Simulation summary

Calculations on ordered Hf₀.₅Ti₀.₅V₅ (C2/m) with DFT-PBEsol (remark: doubtful: the cell and its end members may not have kept one structure) yield a formation energy referenced to the Cmmm phases of TiV₅ and HfV₅ of 3.876 meV/atom.